{"formula": "H-terminated Ge(111) (one H per surface Ge atom)", "case": "etch step (*Ge)Ge(OH)3 + HCl(g) → *GeH + GeCl(OH)3(g) (HCl breaking the last Ge-Ge back bond), simulation cell of 1.25 nm²", "xc": "r2SCAN+rVV10", "remark": "its k-points omit Γ, so the gap may be too wide", "position of the slab's highest filled level prior to reaction, with the vacuum level set to zero [eV]": -4.81, "E_LUMO − E_vac of the slab before reaction [eV]": -3.32, "vacuum-referenced energy of the slab's highest occupied state after reaction and desorption of any volatile product [eV]": -4.69}
{"formula": "low-cristobalite SiO2(101) carrying 4.9 single silanol (≡Si–OH) sites per nm²", "case": "etch step (*NH)2(*O)SiF + HF(g) + HF(g) → (*NH)2SiF2 + *OH + HF(g) (HF breaking the Si-O back bond, with a second HF as the proton's relay; NH in place of two of the site's O neighbours), simulation cell of 1.63 nm²", "xc": "r2SCAN+rVV10", "position of the slab's highest filled level prior to reaction, with the vacuum level set to zero [eV]": -7.33, "E_LUMO − E_vac of the slab before reaction [eV]": -1.48, "vacuum-referenced energy of the slab's highest occupied state after reaction and desorption of any volatile product [eV]": -7.12, "slab LUMO energy vs. vacuum after reaction, with any gas-phase product removed [eV]": -1.36}